Calculated properties

With r2SCAN+rVV10 on rev-vdW-DF2 geometries, we obtain for an ordered monolayer of the carboxylic acid C9H18O2 (R-COOH → RCOO* + ½ H2, R = octyl) on adsorbate-free Cu(100) surface (molecular coverage 5.26 nm⁻², 2 per periodic cell) (remark: this kind of calculation missed its lab check; such changes were mostly too negative) a coating-induced work function change of -0.84 eV.